First-principles data

r²SCAN run on tetragonal Sc2MgRh5B2 (scandium magnesium rhodium boride) in P4/mbm finished: theoretical band gap E_g = 0.00 eV
HSE06 run on monoclinic KTbGeS4 in P2_1 (remark: 4f levels left out) finished: theoretical minimum vertical gap between the valence and conduction bands = 3.55 eV
r²SCAN run on hexagonal Y5Ge3 (yttrium germanide) in P6_3/mcm, (0001) surface finished: vacuum work function = 2.34 eV
r2SCAN+rVV10 run on orthorhombic BaMgTe2 (barium magnesium telluride) in Pnma, (101) surface finished: surface energy per unit area = 0.41 J/m^2
r²SCAN run on Mn3Fe in Pmmm, (011) surface finished: surface energy per unit area = 2.17 J/m^2
r2SCAN with the gap of HSE06, with independent particles run on monoclinic MnTi2S6 (manganese titanium sulfide) in C2/m finished: 365 nm k value of the film = 1.27, real part of the film's complex refractive index at 365 nm = 2.69
r²SCAN run on orthorhombic Li-Ca-Ga compound Li4CaGa in Imma finished: volume = 20.6 Å^3/atom
G₀W₀@PBEsol run on orthorhombic copper germanium telluride in Imm2, start: PBEsol finished: electron lifetime at 2 eV (G0W0 on PBEsol) = 9.4 fs, electron λ_inel (2 eV, G₀W₀ on PBEsol) = 3.1 nm, τ_h at 2 eV (G₀W₀, PBEsol starting point) = 5.0 fs, hole IMFP at 2 eV from PBEsol-based G0W0 = 0.9 nm, electron λ_inel (5 eV, G₀W₀ on PBEsol) = 1.4 nm
optB88-vdW run on trigonal AlSiTe3 in P-31m finished: magnetization M = 0.00 μB per atom
r²SCAN run on monoclinic Ag-Cd compound Ag3Cd2 in C2/m, spin-orbit: if heavy finished: electrical resistivity due to phonon scattering at 300 K in the direction of highest conductivity (r²SCAN plus any spin-orbit coupling correction) = 3.55 μΩ-cm, maximum-to-minimum directional resistivity ratio from r2SCAN with any spin-orbit coupling correction = 1.17, r2SCAN Ziman electron-phonon resistivity at 77 K, SOC-corrected where applicable = 0.82 μΩ-cm, phonon-limited TCR at 300 K (r2SCAN, including any SOC correction) = 0.342 % per K, τ_Drude (300 K, r2SCAN, SOC-corrected where applicable) = 15.9 fs, plasma energy ħω_p calculated with r2SCAN, including any SOC shift = 8.99 eV
r2SCAN+rVV10 run on tetragonal Mg3CdTe4 (magnesium cadmium telluride) in P-4m2, (001) surface finished: surface energy per unit area = 0.46 J/m^2
phonons alone in PBEsol, with the spins held in order, at 300 K run on tetragonal MgMnGe (magnesium manganese germanide) in P4/nmm finished: mean free path of conduction electrons at 300 K limited by lattice vibrations alone = 3.4 nm, electron-phonon resistivity ρ_e-ph at T = 300 K = 88.77 μΩ-cm